DFT results

HSE06 hybrid DFT gives intermetallic LaPd4Ga (space group Cmmm) (remark: doubtful: it includes the strain energy of another functional's geometry) a ΔE_f of -0.99 eV per atom.
GGA-PBEsol predicts that intermetallic LiCa5Zn5Sn (space group Imm2) has a ΔE_f of -0.26 eV per atom.
LAK predicts that Sn7Ge6Si (space group R3m) (remark: doubtful: it includes the strain energy of another functional's geometry) has a ΔE_f of 0.10 eV per atom.
AM05 predicts that indium aluminum carbide (InAl2C) (space group P63/mmc) has a ΔE_f of 0.03 eV per atom.
rev-vdW-DF2 gives Ti2SnSSe5 (space group P3m1) a ΔE_f of -0.89 eV per atom.
RPA@r2SCAN gives RhPtAl2 (space group Fm-3m) a ΔE_f of -1.00 eV per atom.
DFT-LDA gives calcium hafnium lead oxide (CaHfPb2O6) (space group F-43m) (remark: doubtful: it includes the strain energy of another functional's geometry) a ΔE_f of -2.31 eV per atom.
DFT-LDA gives Ga2SnTe (space group I-42d) (remark: doubtful: it includes the strain energy of another functional's geometry) a ΔE_f of -0.12 eV per atom.
GGA-PBEsol predicts that NbV5C3 (space group P31m) has a ΔE_f of -0.50 eV per atom.
r2SCAN meta-GGA gives Na2InBiCl6 (space group R3) a ΔE_f of -1.48 eV per atom.
SCAN predicts that Hg3BeTeS3 (space group Amm2) has a ΔE_f of -0.32 eV per atom.
HSE06 hybrid DFT gives Fe2Pt4SeS3 (space group Cm) (remark: doubtful: it includes the strain energy of another functional's geometry) a ΔE_f of 0.05 eV per atom.
MACE-MPA-0 (machine-learned potential) gives intermetallic Hf3Fe (space group Cmcm) a ΔE_f of -0.15 eV per atom.
PET-MAD-S 1.6 (machine-learned potential) predicts that sodium tin fluoride (Na2SnF6) (space group P-31m) has a ΔE_f of -2.95 eV per atom.
r2SCAN meta-GGA gives GeSiO3 (space group P2/c) a ΔE_f of -2.24 eV per atom.
r2SCAN meta-GGA predicts that In8N7Sb (space group P-4m2) has a ΔE_f of 0.07 eV per atom.